r2SCAN+U+rVV10 gives monoclinic AlTiS<sub>3</sub> in C2/m a maximum magnetic moment on an individual atom of 0.82 Bohr magnetons, a J<sub>s</sub> of 0.00 T and an E(lowest non-FM order) − E(FM) of -24 meV per magnetic atom.

r2SCAN predicts that Ti11Co2NiC11 in P4/mmm has a volume per atom of 10.3 Å³ per atom.

Experimentally, Al4GeO8 (phase not stated) has a density of 3.63 g/cm³. HSE06 gives orthorhombic Al<sub>4</sub>GeO<sub>8</sub> in Cmm2 a calculated lowest direct bandgap of 6.04 eV, a crystal density of 4.30 g cm⁻³ and a signed distance to the hull of all other phases (positive above) of 68 meV/atom.

r2SCAN predicts that hexagonal BaWF<sub>8</sub> in P-62m has a magnetic moment of 0.00 μB per atom.

r2SCAN gives cubic MnAl<sub>12</sub> in Im-3 a volume per atom of 15.9 Å³ per atom.

the RPA on formation and cohesion (on r2SCAN's orbitals) gives YRhSb in P63mc a RPA cohesive energy of 5.27 eV atom⁻¹ and a formation energy E<sub>f</sub> at the RPA level of -1.05 eV atom⁻¹.

r2SCAN predicts that tetragonal NiPt<sub>5</sub>In<sub>2</sub> in I4/mmm has a volume per atom of 15.7 Å³ per atom.

DD-r2SCANH with spin-orbit coupling gives RhSbSe in P213 a lowest direct band-to-band transition energy minus band gap in DD-r2SCANH of 0.36 eV.

r2SCAN+U gives monoclinic ZnCo<sub>3</sub>Fe<sub>7</sub>GeO<sub>16</sub> in Cm a crystal density of 5.31 g cm⁻³ and a signed distance to the hull of all other phases (positive above) of 32 meV/atom.

r2SCAN predicts that orthorhombic YVO<sub>4</sub> (010) in Cmc2<sub>1</sub> has an ionisation energy of 8.54 eV.

r2SCAN+rVV10 predicts that Te<sub>2</sub>VZn in #5 has a volume per atom of 29.6 Å³ per atom.

r2SCAN gives orthorhombic Li<sub>3</sub>PdTe<sub>2</sub> in Immm a maximum magnetic moment on an individual atom of 0.25 Bohr magnetons, a J<sub>s</sub> of 0.00 T, a magnitude of the spin polarisation P at the Fermi energy of 0.00 % and an E(lowest non-FM order) − E(FM) of -5 meV per magnetic atom.

r2SCAN gives hexagonal Cr<sub>3</sub>Fe<sub>3</sub>Si<sub>2</sub>P in P-62m a shear modulus of 122 GPa and a tensile modulus of 291 GPa.

r2SCAN gives monoclinic Ba<sub>3</sub>LaCuAs<sub>4</sub> in P2<sub>1</sub>/c a crystal density of 5.27 g cm⁻³, a signed distance to the hull of all other phases (positive above) of 50 meV/atom, a cohesive energy of 4.06 eV atom⁻¹ and a DOS at E<sub>F</sub> of 0.29 per eV per atom.

r2SCAN gives Zr2NbAl in P42/mmc a B<sub>0</sub> of 121 GPa.

PET-MAD, harmonic, on a structure that the potential relaxed and DFT didn't predicts that monoclinic ScWCu<sub>2</sub>C in C2/m has a lowest Γ-point optical phonon frequency from a machine-learned potential (negative if imaginary) of 13 cm⁻¹, a highest Γ-point phonon frequency without LO-TO splitting (machine-learning potential) of 728 cm⁻¹, a minimum phonon frequency over cell-doubling q-points with a machine-learned interatomic potential (negative values denote imaginary frequencies) of -38 cm⁻¹, a largest imaginary phonon frequency from a machine-learning potential (given as negative, 0 if none) of -38 cm⁻¹ and a phonon ω<sub>max</sub> (MLIP) of 732 cm⁻¹.

r2SCAN+rVV10 predicts that orthorhombic Mg<sub>2</sub>CdSeS<sub>2</sub> in Cmc2<sub>1</sub> has a crystal density of 3.45 g cm⁻³, a signed distance to the hull of all other phases (positive above) of 59 meV/atom and a cohesive energy of 3.62 eV atom⁻¹.

Measurements on CuSeO4 (phase not stated) find a formation enthalpy of -480.33 kJ/mol (single crystal, 298 K, solution calorimetry). r2SCAN+rVV10 gives orthorhombic CuSeO<sub>4</sub> in Pnma an enthalpy of formation of -0.74 eV atom⁻¹.

G0W0 from HSE06 with spin-orbit coupling gives tetragonal HgSnAs<sub>2</sub> in I-42d a signed inversion gap at the G0W0 level (negative when bands are inverted) of -0.63 eV, an energy margin of the topological classification (G0W0) of 0.10 eV and a persistent inversion energy in the single-shot GW approximation of -0.10 eV.

r2SCAN+U predicts that tetragonal CuHgO<sub>2</sub> in I4<sub>1</sub>/a has a maximal altermagnetic spin-splitting energy of 0.30 eV, an average altermagnetic (AM) splitting of opposite-spin bands of 0.076 eV and an energy of the lowest non-altermagnetic order relative to the lowest altermagnetic order of 6.6 meV per magnetic atom.

r2SCAN+rVV10 predicts that trigonal KAu<sub>3</sub>Te<sub>2</sub> in P-3m1 has a crystal density of 7.86 g cm⁻³, a signed distance to the hull of all other phases (positive above) of 75 meV/atom and a cohesive energy of 3.21 eV atom⁻¹.

r2SCAN+rVV10 predicts that tetragonal Cu<sub>2</sub>MoTe<sub>4</sub> in I-42m (nonmagnetic calculation) has an enthalpy of formation of -0.12 eV atom⁻¹.

r2SCAN+rVV10 fit to orders, Monte Carlo gives CrSeAt in Pmmn a magnetic transition temperature from a fit to the energies of spin configurations of 208 K.

r2SCAN predicts that rhombohedral Li<sub>7</sub>PS<sub>2</sub> in R-3 has a crystal density of 1.09 g cm⁻³, a signed distance to the hull of all other phases (positive above) of 257 meV/atom and a cohesive energy of 3.00 eV atom⁻¹.

HSE06+D3 predicts that MnAuNbS4 in I222 has a volume per atom of 22.6 Å³ per atom.

r2SCAN+rVV10 predicts that monoclinic W<sub>2</sub>Au<sub>3</sub>P<sub>5</sub> in Pm (nonmagnetic calculation) has a volume per atom of 15.9 Å³ per atom.

r2SCAN+U gives monoclinic Cu<sub>3</sub>VO<sub>5</sub> in C2/m a calculated band gap of 0.10 eV.

r2SCAN gives tetragonal Hf<sub>5</sub>Co<sub>8</sub>Rh<sub>2</sub>In<sub>5</sub> in I4/m an enthalpy of formation of -0.41 eV atom⁻¹.

r2SCAN+D4 gives monoclinic MoO<sub>2</sub>I<sub>2</sub> (010) in C2/c a surface formation energy of 0.20 J m⁻².

HSE06 gives orthorhombic H<sub>2</sub>Si<sub>3</sub>CO<sub>5</sub> in Fmm2 a calculated band gap of 7.08 eV.

r2SCAN+rVV10 gives trigonal Cd<sub>3</sub>SnP<sub>2</sub>S<sub>2</sub> in P3m1 an enthalpy of formation of -0.27 eV atom⁻¹.

r2SCAN+rVV10 predicts that monoclinic Hg<sub>4</sub>Po<sub>3</sub>Te (010) in Pm has a surface formation energy of 0.17 J m⁻².